DFT results

DFT-r2SCAN run on LiSrNpN3 [Cmcm] finished: D_calc = 7.53 g cm⁻³, E_coh per atom = 4.88 eV per atom
DFT-PBE run on Cr2SrO4 [Fd-3m, no. 227] finished: D_calc = 4.77 g cm⁻³, E_coh per atom = 5.34 eV per atom
DFT-r2SCAN run on ScAsSe [P4/nmm, no. 129] finished: D_calc = 5.62 g cm⁻³, energy relative to the most stable decomposition products = 64 meV atom⁻¹, E_coh per atom = 4.53 eV per atom, D(E_F) = 0.14 per eV per atom
r2SCAN+rVV10 run on NiAs2O6 [P-31m, no. 162] finished: D_calc = 5.85 g cm⁻³, energy relative to the most stable decomposition products = -82 meV atom⁻¹, E_coh per atom = 4.50 eV per atom
DFT-r2SCAN run on FeMnHf2 [P4/mmm, no. 123] finished: D_calc = 11.89 g cm⁻³, energy relative to the most stable decomposition products = 97 meV atom⁻¹, E_coh per atom = 5.23 eV per atom, D(E_F) = 0.68 per eV per atom
DFT-r2SCAN run on ReCr3O8 [Cmmm, no. 65] finished: D_calc = 6.49 g cm⁻³, energy relative to the most stable decomposition products = 11 meV atom⁻¹, E_coh per atom = 5.54 eV per atom, D(E_F) = 0.17 per eV per atom
DFT-r2SCAN run on Os3RuTi2Ge2 [P4/nmm, no. 129] finished: D_calc = 13.53 g cm⁻³, energy relative to the most stable decomposition products = 0 meV atom⁻¹, E_coh per atom = 6.49 eV per atom, D(E_F) = 0.01 per eV per atom
DFT-r2SCAN run on Li3BeO5P [Pna21, no. 33] finished: D_calc = 2.62 g cm⁻³, energy relative to the most stable decomposition products = 59 meV atom⁻¹, E_coh per atom = 5.22 eV per atom
DFT-r2SCAN run on TcFeBa2O6 [P63mc, no. 186] finished: D_calc = 6.39 g cm⁻³, energy relative to the most stable decomposition products = 21 meV atom⁻¹, E_coh per atom = 5.55 eV per atom, D(E_F) = 0.34 per eV per atom
DFT-r2SCAN run on Pt4Pd4Hf [I4/mmm, no. 139] finished: D_calc = 16.47 g cm⁻³, energy relative to the most stable decomposition products = 7 meV atom⁻¹, E_coh per atom = 5.57 eV per atom, D(E_F) = 1.11 per eV per atom
r2SCAN+U run on LiAg2BiNiO5 [C2/m] finished: D_calc = 7.09 g cm⁻³, energy relative to the most stable decomposition products = 11 meV atom⁻¹
DFT-PBE run on Ir2CeGe2 [P4/nmm, no. 129] finished: D_calc = 12.06 g cm⁻³, energy relative to the most stable decomposition products = -42 meV atom⁻¹, E_coh per atom = 6.06 eV per atom, D(E_F) = 0.78 per eV per atom
DFT-PBE run on Rh2Ru4SrAs4 [Amm2, no. 38] finished: D_calc = 9.44 g cm⁻³, energy relative to the most stable decomposition products = 30 meV atom⁻¹, E_coh per atom = 5.17 eV per atom, D(E_F) = 0.56 per eV per atom
r2SCAN+rVV10 run on SiNHCl7 [P1] finished: D_calc = 1.99 g cm⁻³, energy relative to the most stable decomposition products = 204 meV atom⁻¹, E_coh per atom = 2.83 eV per atom
DFT-r2SCAN run on SnCoNaO4 [P4122, no. 91] finished: D_calc = 5.43 g cm⁻³, energy relative to the most stable decomposition products = 63 meV atom⁻¹, E_coh per atom = 4.57 eV per atom
DFT-r2SCAN run on IrUO6 [R-3, no. 148] finished: D_calc = 7.58 g cm⁻³, E_coh per atom = 5.56 eV per atom, D(E_F) = 0.15 per eV per atom
DFT-r2SCAN run on CrAl2Se4 [C2/m, no. 12] finished: D_calc = 4.15 g cm⁻³, energy relative to the most stable decomposition products = 40 meV atom⁻¹, E_coh per atom = 3.87 eV per atom
DFT-r2SCAN run on Co3CaO6 [Cm, no. 8] finished: D_calc = 4.69 g cm⁻³, E_coh per atom = 5.06 eV per atom, D(E_F) = 0.23 per eV per atom
DFT-PBEsol run on GaPt2USi [P4/nmm, no. 129] finished: D_calc = 13.97 g cm⁻³, D(E_F) = 1.58 per eV per atom
r2SCAN+D4 run on POCl3 [Pnma, no. 62] finished: D_calc = 1.98 g cm⁻³, energy relative to the most stable decomposition products = 13 meV atom⁻¹
DFT-r2SCAN run on Rb2O2 [Immm, no. 71] finished: D_calc = 3.81 g cm⁻³, energy relative to the most stable decomposition products = -93 meV atom⁻¹, E_coh per atom = 2.92 eV per atom; vs lab value: density = 3.8 g/cm³ (orthorhombic, 298 K)
r2SCAN+rVV10 run on AlRbF4 [P4/mmm, no. 123] finished: D_calc = 3.79 g cm⁻³, E_coh per atom = 5.05 eV per atom
r2SCAN+U run on FeLi4O5 [I4/m, no. 87] finished: D_calc = 3.29 g cm⁻³, D(E_F) = 0.271 per eV per atom
DFT-PBE run on alpha-MnSrO3 [P63/mmc, no. 194] finished: D_calc = 5.34 g cm⁻³, energy relative to the most stable decomposition products = -20 meV atom⁻¹, E_coh per atom = 5.28 eV per atom
DFT-PBE run on Pd2YLi [Fm-3m, no. 225] finished: D_calc = 6.94 g cm⁻³, E_coh per atom = 3.98 eV per atom, D(E_F) = 0.42 per eV per atom
r2SCAN+rVV10 run on AlCaC3 [P6/mmm, no. 191] finished: D_calc = 2.41 g cm⁻³, energy relative to the most stable decomposition products = 74 meV atom⁻¹, E_coh per atom = 6.00 eV per atom, D(E_F) = 0.23 per eV per atom
r2SCAN+rVV10 run on GaCr3 [R-3m, no. 166] finished: D_calc = 7.16 g cm⁻³, E_coh per atom = 3.63 eV per atom
DFT-r2SCAN run on anti-rutile Ti2N finished: D_calc = 4.95 g cm⁻³, energy relative to the most stable decomposition products = -59 meV atom⁻¹, E_coh per atom = 6.18 eV per atom, D(E_F) = 0.45 per eV per atom; vs lab value: density = 4.913 g/cm³ (X-ray density)
r2SCAN+rVV10 run on YCN2I [Pmmn, no. 59] finished: D_calc = 3.91 g cm⁻³, E_coh per atom = 5.70 eV per atom
r2SCAN+U run on LiMnWCl6 [P312] finished: D_calc = 3.93 g cm⁻³, energy relative to the most stable decomposition products = 35 meV atom⁻¹
DFT-r2SCAN run on Bi2Ac3As [P-3m1, no. 164] finished: D_calc = 8.47 g cm⁻³, energy relative to the most stable decomposition products = 23 meV atom⁻¹, E_coh per atom = 4.44 eV per atom, D(E_F) = 0.027 per eV per atom
DFT-PBE run on Bi2Ca4N [I4/mmm, no. 139] finished: D_calc = 5.12 g cm⁻³, energy relative to the most stable decomposition products = 51 meV atom⁻¹, E_coh per atom = 3.47 eV per atom, D(E_F) = 0.44 per eV per atom